Calculated properties

crystal & space group & system & method & remark & result \\
\hline
amorphous In-Ga oxide (In:Ga = 3:1) & - & In atom (bonded to 6 O at 2.10 to 2.32 Å), defect-free, quenched sample 6 & DFT (r2SCAN) & such values missed their lab check, which had only other elements; a learned potential made the glass & QCC C_Q for In-115 229 MHz; EFG asymmetry parameter η 0.55 \\
clean (1$\bar{1}$02) facet of α-phase Al$_2$O$_3$ & - & ordered monolayer of the amine C6H7N (R-NH2 → RNH2*, R = phenyl), areal density 2.74 nm⁻², 2-molecule supercell & rev-vdW-DF2 & this kind of calculation missed its lab check; such changes were mostly too negative & work function shift relative to the uncoated surface, from the vacuum potential step in the absence of band bending -1.53 eV \\
amorphous In-Ga-Zn oxide (In:Ga:Zn = 1:4:1) & - & Ga atom (bonded to 5 O; 3.84 Å from the defect) at an O vacancy (charge +2; the missing O was bonded to 1 In, 2 Ga and 1 Zn; nearest metals In at 2.4 Å, Ga at 2.5 Å, Zn at 2.7 Å, Ga at 2.8 Å and Zn at 3.2 Å) & DFT (r2SCAN) & not checked against measurements; a learned potential made the glass; includes a lasting rearrangement of the glass; without the cell's charged background, about 0.2 eV higher per unit of positive charge; with the core hole its sign may differ & initial-state Ga 1s core-level binding energy shift relative to the Ga average in the defect-free film -0.11 eV; initial-state contribution to the Ga 1s binding energy shift, referenced to the same atom with no defect present -0.13 eV \\
one sulfur atom introduced into the amorphous Ti$_{42}$Si$_8$N$_{50}$ structure & - & in one cell, at the highest saddle of the easiest endless path, with nearby atoms Ti 2.36, Ti 2.54, N 2.55, Ti 2.56, N 2.64, Ti 2.67, Ti 2.74, Ti 2.98 Å away, without zero-point energy & PBEsol on rescaled r2SCAN geometries & not checked against measurements; the glass itself settled at a site, which makes this unsure; a most stable site has a host atom moved to another place, and a lower one may have been missed; for H in metallic glasses such barriers are mostly above the measured ones; a learned potential made the glass & E$_a$ for diffusion 4.94 eV \\
vacancy-compensated Sr-doped Pca2₁ Hf$_{0.75}$Zr$_{0.25}$O$_2$, Sr on 3.12% of cation sites and vacancies on 1.56% of O sites & - & stress-free, one Hf$_{23}$Zr$_8$SrO$_{63}$ SQS, homogeneous ferroelectric reversal along the tetragonal-mediated path & r2SCAN+rVV10 & - & mean anion travel with respect to the cation sublattice 0.534 angstrom; average effective charge carried by an anion during switching -1.96 e \\
tetragonal HfO$_2$ & - & C$_{\mathrm{i}}$ center, growth conditions chosen to minimise the dopant's formation energy, C chemical potential 0 eV referenced to the element & r2SCAN with HSE06 band edges & a lower state may be missing; not checked against measurements & formation energy E$_f$ of the defect with charge -1 for a Fermi level at the top of the valence band 10.03 eV \\
wurtzite ZnO & #186 & nearest-neighbor Ag$_{\mathrm{Zn}}$–Ga$_{\mathrm{Zn}}$ pair, ground-state configuration in each charge state & hybrid DFT (HSE06) & not checked against measurements & minimum principal component of the elastic dipole tensor for q = 0 (positive = expansive) 6.2 eV; middle principal value of the elastic dipole tensor P$_{ij}$ at q = 0 (positive = expands the crystal) 6.3 eV; P$_1$ in the 0 charge state (elastic dipole principal values ordered P$_1$ ≥ P$_2$ ≥ P$_3$, positive for dilatation of the crystal) 7.1 eV \\
oxygen vacancy in amorphous indium–tungsten oxide (In:W atomic ratio 5:1) & - & mean for 6 oxygen sites, each surrounded by 3 In & hybrid DFT (HSE06) & a learned potential made the glass; probably too shallow; leaves out levels buried in the valence band & position of the filled Kohn-Sham defect state relative to the CBM, q = 0 -1.69 eV \\
gaseous Li(OAc) & - & name: (acetato)lithium & binary-encounter-Bethe (BEB) theory on Hartree-Fock orbitals with an ωB97M-V threshold & not checked against measurements & total electron-impact ionization cross section Q$_{ion}$(12 eV) 0.218 Å² \\
bare Rh(111) & - & ordered monolayer of the alcohol C10H5F17O (R-OH → RO* + ½ H2, R = 1H,1H,2H,2H-perfluorodecyl), 2.68 molecules per nm², 1 per cell & BEEF-vdW on rev-vdW-DF2 geometries & this kind of calculation missed its lab check; such changes were mostly too negative & overlayer-induced change in work function ΔW -0.55 eV \\
wurtzite GaN & #186 & nearest-neighbor Si$_{\mathrm{Ga}}$–Zn$_{\mathrm{Ga}}$ pair, charge 0, C1 symmetry, local vibrational mode: the 5th highest of 8, mostly of atoms other than the defect's Si, in a phonon gap & DFT (r2SCAN) & its lab check passed, but had no case like this & change in harmonic wavenumber when the defect's silicon-28 atom is replaced by silicon-30 -0.6 cm-1; harmonic wavenumber shift Δν for ¹⁵N-for-¹⁴N substitution at one nitrogen atom 1.74 Å from the defect's silicon -9.4 cm-1 \\
rock-salt PbSe & #225 & Nb$_{\mathrm{Pb}}$ center & r2SCAN+rVV10 with HSE06 band edges & spin-orbit coupling matters here, and is left out; less sure for a partly filled d or f shell; this method missed its lab check & triple donor level (2+/3+) above E$_v$ 0.50 eV; triple donor level (2+/3+) below E$_c$ 0.22 eV \\
Ga substituting for one Ru atom in the first layer of the Ru(10$\bar{1}$1) surface & - & - & BEEF-vdW on rescaled rev-vdW-DF2 geometries & the same calculation in rev-vdW-DF2 missed its lab check on pure metals & formation energy of substitutional Ga at the Ru site relative to GaH$_3$(g) − 3/2 H$_2$(g) and Ru(s) -2.92 eV; energy of segregation from the corresponding site 4.4 Å deep to this site (negative if favorable) -1.48 eV \\
Si-on-Ga substitutional defect near the amorphous Al$_2$O$_3$/amorphous InGaZnO$_4$ heterointerface & - & a-InGaZnO$_4$ side, 0.3 Å from interface 2, site with 5 O nearest neighbors & HISS & one site in one model; involves a charge at which the stack's own anions bond to each other; not converged with the cell's size; an unsure charge correction; the same calculation in HSE06 missed its lab check & thermodynamic transition level ε(+3/+1) relative to the valence band maximum of amorphous InGaZnO$_4$ 1.63 eV \\
beta-Ga$_2$O$_3$ (C2/m) containing 1.6×10²¹ rhenium atoms per cubic centimeter in place of 4.17% of its gallium atoms & - & periodic neutral impurity centers of C$_{1h}$ symmetry, 6 O in the first coordination shell, pristine r2SCAN lattice vectors, non-SOC calculation & TASK on r2SCAN geometries & not checked against measurements; dopant states pin the Fermi level, so the carrier count is an estimate & electron–dopant coupling strength (RMS matrix element × cell volume, Δk = 0.67 Å⁻¹, 1.21 eV from the CB edge) 52 eV Å³ \\
amorphous AlN & - & reaction Al-N + CH3OH → Al-OCH3 + H-N of one molecule with one Al-N bond, at one 1.9 Å bond picked for a low transition state, with the attacked Al bonded to 4 N, and the leaving N to 5 Al at angles of 85°, 96°, 104° and 133° to the bond & r2SCAN on r2SCAN+rVV10 geometries & not checked against measurements; a learned potential made the glass; other bonds change too; the search is unsure in glasses with a metal & relative energy ΔE of the reactant complex (free gas + empty glass = 0) 3.22 eV \\
amorphous Al2O3 on amorphous InGaZn4O7 & - & O atom (bonded to 3 Zn at 1.96 to 2.07 Å and 1 In at 2.15 Å; 2.7 Å from the defect's centre; 2.8 Å into the amorphous InGaZn4O7 from the interface) at an O vacancy (charge 0; 2.2 Å into the amorphous InGaZn4O7 from the interface) in a stack & HSE06 ΔSCF & atoms' shifts narrowly missed their lab check; one small model of the interface & O 1s core-electron binding energy shift (ΔCEBE), zeroed at the interior average of the amorphous InGaZn$_4$O$_7$ film without the defect -0.54 eV \\
an extra In atom in amorphous Y2O3 & - & mean over cells' lowest sites & PBEsol on r2SCAN geometries & not checked against measurements; a learned potential made the glass & transition level (+/3+) above E$_v$ 1.77 eV; donor level (0/+) above E$_v$ 3.35 eV \\
reconstructed C54 TiSi$_2$(001) slab with 5.1 Br per nm² adsorbed & - & cell area 1.57 nm² & rev-vdW-DF2//r2SCAN+rVV10 & a rebuilt layer, which a real surface needn't reach & Φ 5.66 eV; ΔΦ relative to the unmodified surface 1.07 eV \\
aqueous cleavage of the Si-O bond of Si(OH)3-OH by water (helped by F⁻) & - & 3 additional explicit H₂O, etchant at 1 mol L⁻¹, associative reaction path & ωB97M-V/SMD//B3LYP-D4 & this method missed its lab check & overall free-energy barrier ΔG‡ (25 °C, largest climb from the reactants or any earlier minimum) 82.4 kJ/mol; log10 k (Eyring, per bond, k in s⁻¹, 25 °C, 1 M etchant) -1.6; log_10 of the per-bond second-order Eyring rate constant (M⁻¹ s⁻¹) at 25 °C in the dilute limit -1.6 \\
rutile GeO2 & P42/mnm & interstitial Al, charge +3, no free-carrier scattering, 1e20 defects/cm³, averaged over directions & PBEsol (partly with r2SCAN force constants) + T-matrix and Boltzmann transport & the same calculation in r2SCAN missed its lab check on dopants that give free carriers; the defect's scattering is probably a little low & κ$_L$ at 200 K 39.5 W m⁻¹ K⁻¹; κ$_L$ at 400 K 21.5 W m⁻¹ K⁻¹; κ$_L$ at 600 K 15.1 W m⁻¹ K⁻¹ \\
the reaction Co(iPr-dad)2* → Co(iPr-dad)* + iPr-dad* on Co/Si-terminated CoSi(100) precovered with 3.8 I per nm² & - & 1.56 nm² cell, iPr-dad: 1,4-diisopropyl-1,4-diazabutadiene & rev-vdW-DF2 & this method missed its lab check on clean surfaces' barriers; the barrier may be too high, as the path starts above the reactants' lowest state; the search may have missed a lower arrangement of the layer; a lower path may have been missed; DFT didn't follow the whole path & barrier height from the adsorbed reactant to the transition state 1.47 eV \\
Ga$_2$O$_3$ (amorphous) & - & O atom (bonded to 3 Ga; 2.59 Å from the defect) at interstitial H (charge -1; as a hydroxyl; nearest metals Ga at 2.4 Å, Ga at 2.6 Å, Ga at 2.8 Å, Ga at 2.8 Å and Ga at 2.9 Å) & DFT (r2SCAN) & not checked against measurements; a learned potential made the glass; metals trap two of the electrons; without the cell's charged background, about 0.2 eV higher per unit of positive charge; with the core hole its sign may differ & initial-state O 1s core-level binding energy shift relative to the O average in the defect-free film -0.24 eV; initial-state contribution to the O 1s binding energy shift, referenced to the same atom with no defect present -0.22 eV \\
zinc-blende GaP & #216 & nearest-neighbor O$_{\mathrm{P}}$–O$_{\mathrm{P}}$ pair, charge -2, atom: O with 3 Ga at 1.94 to 1.99 Å, part of the defect & DFT (r2SCAN) & - & net Bader charge on O in the ground state -1.16 e \\